Calculated properties

| formula | symmetry | system | theory | remark | result |
|---|---|---|---|---|---|
| HfPtS3Se | Pm | 2D sheet, 1L | MS-PBEl | doubtful: it includes the strain energy of another functional's geometry | formation energy -0.88 eV/atom |
| Ca4Pd2N | I4/mmm | (100) face, t_film = 7.0 Å | DFT (PBEsol) | - | surface energy γ 0.68 J m⁻² |
| Sc2SbS | R-3m | - | SevenNet-l3i5 (machine-learned potential) | - | GH 33.58 GPa; Hill-averaged Young's modulus 89.52 GPa; single-crystal elastic constant C11 129.6 GPa; single-crystal elastic constant C12 56.64 GPa; single-crystal elastic constant C13 76.88 GPa; single-crystal elastic constant C33 125.3 GPa |
| InGaAl2N4 | Amm2 | point defect O_N (next to 2 Al and 2 Ga), site fraction 1/32 | hybrid DFT (HSE06) | - | substitution energy -0.82 eV |
| InAl3N4 | R3m | - | evGW0@PBEsol | - | theoretical widest gap in the density of states around EF 2.545 eV; theoretical ε(lowest unoccupied) − ε(highest occupied) 2.545 eV |
| Zr5Ga4 | P63/mcm | Na substituting for Zr (14-fold site), 1 in 20 | r²SCAN+SOC | - | average DOS within approximately ±0.4 eV of the Fermi level 0.810 states/eV per atom |
| ZrTi2Ir2RhIn3 | Amm2 | - | hybrid DFT (HSE06) | - | atomic volume 17.4 Å3/atom |
| Pb4S3Se | Fmm2 | neutral S-on-Se antisite, 32-atom cell | hybrid DFT (HSE06) | - | theoretical widest gap in the density of states around EF 0.711 eV; theoretical ε(lowest unoccupied) − ε(highest occupied) 0.711 eV |